Computed values

[PBE] Ba2SnO4 (space group I4/mmm): lattice constant a = 4.224 Å, c-axis lattice parameter = 13.44 Å [experimental value: a = 4.14, c = 13.295 Å (K2MgF4 type)]
[PBEsol] La2AgCuSi2 (space group P-6m2), Cd_Ag, on 1 of 4 sublattice sites: lattice constant a = 4.261 Å, c-axis lattice parameter = 8.401 Å, average distance from the dopant site to its 3 nearest neighbors = 2.504 Å, relative change in mean atomic volume = 0.841 %
[PBEsol] Ga3AlSb4 (space group R3m), Si_Ga (site 3 of 3), doped with 16.7% silicon: lattice constant a = 4.372 Å, c-axis lattice parameter = 41.80 Å, average distance from the dopant site to its 4 nearest neighbors = 2.612 Å, relative change in mean atomic volume = 0.289 %
[r2SCAN] Pt2Al3 (space group P-3m1): lattice constant a = 4.204 Å, c-axis lattice parameter = 5.198 Å [experimental value: a = 4.208, c = 5.172 Å (Ni2Al3 type)]
[PBE] rock salt zinc oxide (space group Fm-3m), Ga_Zn, on 1 of 16 sublattice sites: lattice constant a = 4.356 Å, average distance from the dopant site to its 6 nearest neighbors = 2.066 Å, relative change in mean atomic volume = 1.222 %
[PBE] CaAgCoAs2 (space group I-4m2), Pd substituting for Co, 1 in 6: lattice constant a = 4.219 Å, c-axis lattice parameter = 10.86 Å, average distance from the dopant site to its 4 nearest neighbors = 2.732 Å, relative change in mean atomic volume = 0.999 %
[PBE+D3(BJ)] SnPtSe4 (space group P2/m): lattice constant a = 5.345 Å, lattice parameter b = 3.820 Å, c-axis lattice parameter = 6.583 Å, theoretical density = 7.779 g cm⁻³, average distance from each atom to its closest neighbor = 2.567 Å, β (conventional cell) = 90.93 deg
[LDA] SnCSi6 (space group P-42m), B_Si (next to 1 C), on 1 of 24 sublattice sites: lattice constant a = 5.272 Å, c-axis lattice parameter = 5.072 Å, average distance from the dopant atom to the nearest neighboring atom = 1.702 Å, relative change in mean atomic volume = -2.851 %
[PBE] MnVO4 (space group Pmn2_1): lattice constant a = 2.865 Å, lattice parameter b = 9.338 Å, c-axis lattice parameter = 4.769 Å, theoretical density = 4.421 g cm⁻³, average distance from each atom to its closest neighbor = 1.895 Å, min. internuclear distance = 1.880 Å
[PBE] SrIr2 (space group Fd-3m), Ru_Ir, doped with 25% ruthenium: lattice constant a = 7.794 Å, average distance from the dopant site to its 6 nearest neighbors = 2.734 Å, relative change in mean atomic volume = 1.593 %
[PBE] Ca2PdCd, thin (010)-oriented layer, ~8 Å thick, indexed on the ordered crystal's axes: lattice constant a = 4.585 Å, lattice parameter b = 11.36 Å, average distance from each atom to its closest neighbor = 2.873 Å, z_max − z_min of the atomic positions = 6.566 Å
[PBEsol] magnesium germanium nitride (space group P3m1), Ga_Ge, +1.6% biaxial strain in the (0001) plane (indexed on the ordered cell), 25% Ga doping: lattice constant a = 3.260 Å, c-axis lattice parameter = 5.358 Å, average distance from the dopant atom to the nearest neighboring atom = 1.857 Å, relative change in mean atomic volume = 0.583 %
[PBE+D3(BJ)] In2Al2SSe3 (space group P3m1): lattice constant a = 3.821 Å, c-axis lattice parameter = 16.34 Å, theoretical density = 4.441 g cm⁻³, average distance from each atom to its closest neighbor = 2.525 Å, average distance d_avg from Al to the 4 nearest atoms = 2.486 Å
[PBE+D3(BJ)] 1T-SnSSe: lattice constant a = 3.755 Å, c-axis lattice parameter = 5.911 Å, theoretical density = 5.287 g cm⁻³, average distance from each atom to its closest neighbor = 2.643 Å, mean layer spacing = 5.911 Å
[PBEsol] magnesium oxide, thin (110)-oriented layer, around 10 Å in thickness: lattice constant a = 2.980 Å, lattice parameter b = 4.214 Å, average distance from each atom to its closest neighbor = 2.051 Å, z_max − z_min of the atomic positions = 8.850 Å
[PBEsol] H6AlO4Cl (space group C2/c), I substituting for Cl, 1 in 4: lattice constant a = 8.893 Å, lattice parameter b = 13.06 Å, c-axis lattice parameter = 5.156 Å, average distance from the dopant site to its 6 nearest neighbors = 2.358 Å, relative change in mean atomic volume = 4.670 %